Simulation summary

Crystal  Symmetry  System  Functional  Remark  Result
triclinic VTi2Te4  P-1, #2  biaxially strained by +0.8% in the (001) plane  PBEsol+DMFT  -  maximum long-time d-shell magnetic moment in the paramagnetic phase 2.523 μ_B; largest instantaneous d-shell magnetic moment 2.859 μ_B
orthorhombic Cu5Mn  Amm2, #38  -  PBEsol+DMFT  not the ground state  maximum long-time d-shell magnetic moment in the paramagnetic phase 3.376 μ_B; largest instantaneous d-shell magnetic moment 3.543 μ_B
orthorhombic NiMn7  Pmmm, #47  -  PBEsol+DMFT  -  maximum long-time d-shell magnetic moment in the paramagnetic phase 0.822 μ_B; largest instantaneous d-shell magnetic moment 2.212 μ_B; mass enhancement m*/m 1.885
LiRuS3  R-3  -  PBEsol+DMFT  -  maximum long-time d-shell magnetic moment in the paramagnetic phase 0.201 μ_B; largest instantaneous d-shell magnetic moment 1.542 μ_B; mass enhancement m*/m 1.132